Simulation summary

Crystal  Symmetry  Case  Theory  Remark  Result
one He atom on free-standing monolayer 1H-MoS2 with O in place of one S of the upper face  -  in its physisorption well on the upper side  r²SCAN+rVV10  -  total spin magnetic moment 0.00 Bohr magnetons
adatom-reconstructed clean Ge(111)-2×2  -  reaction GaCl3(g) → GaCl2* + Cl* (dissociative adsorption; GaCl2 goes to the Ge rest atom and Cl to the Ge adatom) at an adatom and the nearest rest atom (bare Ge and bare Ge), 1.66 nm² cell  rev-vdW-DF2//r²SCAN+rVV10  r2SCAN+rVV10 missed its lab check on barriers  activation energy from the adsorbed state 0.37 eV; TS energy vs. separated reactants -1.25 eV; reverse activation energy 0.02 eV
polar orthorhombic (Pca21) Hf0.5Zr0.5O2 with Mg on 3.12% of the cation sites and compensating vacancies on 1.56% of the O sites  -  (001) film at +3% biaxial strain, one quasi-random Zr16Hf15MgO63 cell, uniform polarization reversal through the tetragonal structure  DFT (PBEsol)  not checked against measurements; the tetragonal structure is no minimum here, so the path may pass by others  relative energy of the reversed state (initial state = 0, dopants not redistributed) 8.7 meV per formula unit; ferroelectric polarization P_s along c, half of the total reversal 2P_s 38.5 μC cm⁻²
ordered Hf0.5Zr0.5O2  Pc, no. 7  aluminum–fluorine defect pair (Al_Zr–F_O), polar orthorhombic phase, Hf and Zr in alternate (001) planes, charge -2, on the O site with 2 Zr at 2.04 to 2.16 Å and 1 Hf at 2.13 Å, atom: Zr with 6 O at 2.07 to 2.51 Å and 1 F at 2.47 Å, 2.5 Å from the defect  r2SCAN meta-GGA  -  ground-state Bader charge of Zr 2.23 e; defect-induced change in the Bader charge on zirconium -0.44 e
amorphous mixed oxide of indium, gallium and zinc in the atomic proportions 2:3:1  -  In atom (bonded to 6 O; 2.60 Å from the defect) at an O vacancy (charge +2; the missing O was bonded to 4 In; nearest metals In at 2.2 Å, In at 2.4 Å, In at 2.6 Å, Ga at 2.7 Å and In at 2.8 Å)  r2SCAN meta-GGA  such values missed their lab check, which had only other elements; a learned potential made the glass  ¹¹⁵In C_Q 135 MHz; asymmetry parameter η of the electric field gradient tensor 0.33
beta-Si3N4  -  phosphorus–oxygen defect pair (P_Si–O_i), net spin 1 μB at charge 0 and 0 μB at charge -1  r2SCAN meta-GGA  it has rearranged away from the named sites  ΔQ in the one-dimensional configuration coordinate diagram (0/-1) 1.08 amu^½ Å; max. atomic displacement, 0/-1 0.11 Å
gallium zinc oxide (amorphous, 1 Ga per 1 Zn)  -  O atom (neighbours Ga at 1.88 Å (which has 4 O), Ga at 1.89 Å (4 O), Zn at 1.92 Å (4 O)), defect-free, quenched sample 6  r2SCAN meta-GGA  not checked against measurements; a learned potential made the glass  O 1s binding energy shift in the initial-state approximation, relative to the O mean in the pristine film 0.21 eV
4H-SiC  P63mc  As on Si's site next to Mg on Si's site, 4H polytype, charge 0, spin 1/2, on the quasi-cubic site of Si and the quasi-cubic site of Si, about C1 symmetry, nucleus: Si with 4 C at 1.85 to 1.89 Å, 1.85 Å from the atom with the most spin, the lower in isotropic coupling's size of 2 such  DD-PBE0 on HSE06 geometries  the isotropic part lacks core polarization  A_iso(²⁹Si) 26.2 MHz; anisotropic ²⁹Si hyperfine constant b (A∥ = a + 2b) 0.50 MHz
CuCl2(001)  -  reaction Cu(NMe2)* + Cl* + HNMe2(g) → Cu(NMe2)2* + HCl(g) at a top Cu atom (originally bonded to 4 Cl), 1.67 nm² cell  r²SCAN+rVV10  not checked against measurements; a lower magnetic state may exist; a state may be metastable; another spin state is close in energy; its electronic state is in doubt  reaction energy for uptake of the ligand 1.01 eV
reaction Si3H8* → SiH3SiH2SiH2* + H* on Si-terminated MnP-type RhSi(011) (axes b < a < c) precovered with 8.8 Cl per nm²  -  1.58 nm² cell  optB88-vdW//rev-vdW-DF2  the same calculation in rev-vdW-DF2 missed its lab check on clean surfaces' barriers; the barrier may be too low, as DFT didn't follow the whole path; the clean surface was searched harder than the layer  E_TS(covered) − E_TS(clean), both relative to the gas phase 0.36 eV
clean Al(111) single-crystal surface  -  ordered monolayer of the phosphonic acid C7H9O3P (R-PO(OH)2 → RPO3H* + ½ H2, R = benzyl), 4.84 molecules per nm², 2 per cell  BEEF-vdW on rev-vdW-DF2 geometries  not checked against measurements; a thicker slab binds a little more weakly  grafting energy per molecule from the vapour onto the ungrafted surface (favourable when negative) -2.08 eV
amorphous Ga2O3  -  O atom (bonded to 3 Ga; 3.84 Å from the defect) at an O vacancy (charge 0; the missing O was bonded to 3 Ga; nearest metals Ga at 1.5 Å, Ga at 1.6 Å, Ga at 2.1 Å, Ga at 3.2 Å and Ga at 3.4 Å)  HSE06 on r²SCAN geometries  such values missed their lab check; a learned potential made the glass  oxygen-17 quadrupolar coupling C_Q 6.96 MHz
clean monoclinic HfO2(001) surface  -  C atom (bonded to 3 H and In; one of 2 alike) of intact adsorbed InMe3, coverage 0.95 per nm²  r²SCAN ΔSCF on r²SCAN+rVV10 geometries  its lab check passed, but had no case like this; the surface is metastable, as it has a lower form  C 1s binding energy (referenced to the vacuum level of the adsorbate-free surface, calibrated to one measured line) 289.32 eV
gas-phase ion-pair formation e⁻ + LaCp2(SH) → LaCp(SH)⁺ + Cp⁻ + e⁻  -  -  ωB97M-V//ωB97X-D3(BJ)  not checked against measurements  0 K thermochemical threshold energy 7.73 eV
Si(OH)3-OSi(CH3)3 (cluster model of a silylated oxide or low-k film) undergoing Si-O bond cleavage in water by HF with H3O⁺  -  3 further explicit waters, etchant at 1 mol/L, its parts already together, associative path  LC-ωPBE-D3(BJ)/SMD//B3LYP-D4  this method missed its lab check  effective activation Gibbs energy at 25 °C (maximum rise above the lowest preceding minimum, reactants included) 67.8 kJ mol⁻¹; log10 of the per-bond transition state theory rate in s⁻¹ at 25 °C with 1 M preformed etchant complex 0.9
ordered In0.5Al0.5P  P-4m2, no. 115  calcium-for-aluminum substitution  DD-RSH-CAM  this method missed its lab check on levels  spectral width of the emission at room temperature (e⁻ capture, initial q = 0) 0.28 eV
ZnO  -  sulfur–vacancy defect pair (S_O–V_O), charge +1, spin 1/2, about Cs symmetry, nucleus: O with 4 Zn at 1.93 to 2.00 Å, 3.71 Å from the atom with the most spin, mean of 2 alike  HSE06 hybrid DFT  this charge is never the stable one  ¹⁷O HFC principal value A_ii (lowest in magnitude) -9.39 MHz; principal component of A(¹⁷O) with the second-largest magnitude -9.42 MHz; principal component of A(¹⁷O) with the largest absolute value -19.7 MHz; A_iso^core(¹⁷O) 2.64 MHz
an extra Au atom in amorphous La2O3  -  charge 0, mean over cells' lowest sites  PBEsol on r²SCAN geometries  not checked against measurements; a learned potential made the glass; charge or spin leaves the guest in some cells; the glass settled further in some cells; this method may prefer other sites  incorporation energy with respect to bulk Au 2.03 eV; solution energy relative to a free Au atom -1.70 eV
GaF3 (01-12) facet at its site of sixfold coordination  -  reaction Ga* + 3 F* + HNMe2(g) → Ga vacancy + GaF2(NMe2)(g) + HF(g) at a top Ga atom (originally bonded to 6 F), 2.01 nm² cell  r²SCAN+rVV10  this method missed its lab check on which materials etch  energy of the overall reaction per atom removed 4.90 eV
GaAs  -  oxygen-for-arsenic substitution, charge +1, C3v symmetry, local vibrational mode: the highest of 2, 2-fold degenerate  PBEsol at r²SCAN's lattice  -  ω_harm (64-site cell, 1 k-point) 382 cm-1
gas-phase dissociative ionization e⁻ + ScCl2(NMe2) → ScCl(NMe2) + Cl⁺ + 2 e⁻  -  -  B2GP-PLYP-D3(BJ)//ωB97X-D3(BJ)  not checked against measurements  0 K thermochemical threshold energy 18.30 eV
SiH3Cl* → SiH2Cl* + H* on Si-terminated Mo3Si(110) with 8.9 Si/nm² preadsorbed  -  1.35 nm² cell  harmonic transition-state theory on RPBE//rev-vdW-DF2  the reactant is unbound in this method, so this means little  log10 k_fwd (s⁻¹) at 200 °C 7.6; log10 k_fwd (s⁻¹) at 300 °C 8.2; log10 k_fwd (s⁻¹) at 400 °C 8.7
BF3 adsorbed on chlorinated rutile TiO2(110) with 2.6 terminal and 2.6 bridging Cl per nm²  -  coverage 0.87 per nm², intact  rev-vdW-DF2//r²SCAN+rVV10  not checked against measurements; depends on the slab's thickness  adsorption energy E_ads (negative = exothermic) -0.55 eV
alpha-BeO  -  Pt_i diffusion, path: the lowest for long-range travel within one plane, charge 0  r2SCAN meta-GGA  a rival form or path lies close; not checked against measurements  migration volume (positive if pressure raises the barrier) -0.5 Å³; dE_m/dε for in-plane biaxial strain, (001) plane (ε > 0 in tension) 83 meV/%; min. dE_m/dε over orientations (uniaxial stress ∥ [100], tensile ε > 0) 9 meV/%; highest change in migration barrier per unit tensile strain over all orientations, uniaxial stress along [100] 50 meV/%
gallium zinc oxide (amorphous, 5 Ga per 1 Zn)  -  O atom (neighbours Ga at 1.84 Å (which has 4 O), Ga at 1.89 Å (4 O), Ga at 1.92 Å (4 O); 2.33 Å from the defect) at an O vacancy (charge +2; the missing O was bonded to 3 Ga; nearest metals Ga at 1.9 Å, Ga at 2.2 Å, Ga at 2.3 Å, Ga at 3.0 Å and Ga at 3.5 Å)  r²SCAN with half a core hole  such values missed their lab check; a learned potential made the glass  defect-induced shift of the same atom's O K-edge onset 0.82 eV; shift of the intensity-weighted mean energy of the O K-edge absorption vs. the same atom with the defect absent 0.36 eV
reaction Ru(cymene)(tmm)* → Ru(cymene)* + tmm* on Ru(0001) precovered with 7.5 NH per nm²  -  1.59 nm² cell, cymene: p-cymene, tmm: trimethylenemethane  rev-vdW-DF2  this method missed its lab check on clean surfaces' barriers; the layer has a lower arrangement that the search missed; the layer rearranges into a lower form than its reference; only an estimate, as no saddle converged  transition-state energy relative to the adsorbed reactant 2.59 eV; transition-state energy relative to the gas-phase reactant 1.63 eV
Si diffusing along the Σ11 (113)[1-10] STGB of fcc Cu  -  -  DFT (PBEsol)  the same calculation in r2SCAN missed its lab check  Si_Cu–V_Cu pair migration barrier along [1-10] 0.42 eV; Si_Cu–V_Cu pair migration barrier along [33-2] 0.81 eV; Si interstitial(cy) migration barrier along [1-10] 0.97 eV; Si interstitial(cy) migration barrier along [33-2] 1.26 eV
AlN(10-10), with one OH on each top Al and one H on each top N  -  band of the N-H stretch of weakly hydrogen-bonded NH bonded to three Al (the higher in wavenumber of 2 such; one mode per cell) at the reacting site after the step O-H* + MoO2Cl2 → O-MoO2Cl* + HCl, 0.9 nm² cell  rev-vdW-DF2  not checked against measurements; the product may have lower forms  IR intensity per cell with the field normal to the surface 37 km/mol
SiO2  P4_2/mnm, no. 136  rutile-type structure, in tension along [110], other stresses relaxed  r2SCAN meta-GGA  past the first instability in r2SCAN  lateral strain ε_lat normal to the plane containing the load axis and [001] at 20% longitudinal tensile strain 3.7 %
Al2Pt  Fm-3m, no. 225  fluorite-type structure, in shear on (001) along [110], other stresses relaxed  r2SCAN meta-GGA  not checked against measurements; in r2SCAN an instability sets in before the peak  critical engineering shear strain at the stress peak 42 %
wurtzite-phase GaN in which arsenic occupies 4.17% of the anion positions  -  stress-free, Ga48N46As2 cell, single domain  r²SCAN+rVV10  -  clamped-ion term e33^(0) -0.85 C/m2; internal-relaxation part of the piezoelectric stress coefficient e33 1.64 C/m2; clamped-ion component C33 of the elastic tensor 446 GPa
alpha-Al2O3  R-3c  Au on Al's site, net spin 2 μB at charge 0 and 1 μB at charge -1  HSE06 + one-dimensional multiphonon theory  the carrier changes its orbital on the way; other routes probably dominate; depends on where the coupling is taken; such values missed their lab check badly, and real capture can be far faster  σ_p(T = 300 K) for direct multiphonon capture of a hole at a defect of charge -1 2.2e-24 cm²; σ_p(T = 450 K) for direct multiphonon capture of a hole at a defect of charge -1 1.8e-23 cm²; hole capture coefficient C_p at room temperature by direct multiphonon capture, initial charge state -1 1.7e-17 cm³/s; E_a of the hole-capture cross-section σ_p(T) around 300 K (initial charge state q = -1) 0.11 eV